Ti5AlSb2(101) (I4/mcm), slab thickness = 11.5 Å by HSE -> workfunction 3.82 eV
TiZnGa, (11-20) slab, ~8 Å thick by vdW-DF2 -> workfunction 4.83 eV